Task: estimate the RPBE//rev-vdW-DF2 result for the reaction AlH(CH3)2* → AlH(CH3)* + CH3* on Al/Ni-terminated NiAl(110) precovered with 5.3 CH3 per nm² (lateral cell area: 0.94 nm²).
Answer: activation energy from the adsorbed reactant 0.62 eV, Ea of the reverse step, with the products adsorbed apart as the reference 0.27 eV, apparent activation energy relative to the gas-phase reactant -0.29 eV and transition-state energy relative to that on the clean surface, both referenced to the gas phase 0.25 eV

Task: estimate the rev-vdW-DF2//r²SCAN+rVV10 result for the etch step (*N)SiF3 + FNO(g) → *N(NO) + SiF4(g) (FNO breaking the last Si-N back bond; once the site has reacted with 2 HF) on β-Si3N4(0001) slab capped with 6.0 NH2/nm² and 6.0 NH/nm² (1.50 nm² slab model) (remark: r2SCAN+rVV10 missed its lab check on barriers; a lower path may exist).
Answer: energy barrier from the adsorbed reactants to the transition state 0.51 eV, energy of the transition state with respect to the infinitely separated reactants -0.06 eV and back-reaction barrier from an intermediate 1.45 eV

Q: What does RPBE-D3//r²SCAN+rVV10 give for clean monoclinic HfO2(001) substrate after W(CO)6 adsorption (adsorbed as the whole molecule, 0.95 per square nanometre) (remark: not checked against measurements; the surface is metastable, as it has a lower form; a bond of the surface opens)?
A: The ΔE_ads (negative means binding) is -1.29 eV.

Task: estimate the r²SCAN+rVV10 with HSE06 band edges result for the Fe interstitial (Fe_i) in α-antimony telluride (under the most favourable growth conditions for the dopant, Δμ_Fe = 0 eV relative to the elemental phase) (remark: an unsure finite-size correction; a lower state may be missing; the defect may not keep this charge in a larger cell; not checked against measurements).
Answer: charge-state +3 formation energy (EF at the VB maximum) 1.22 eV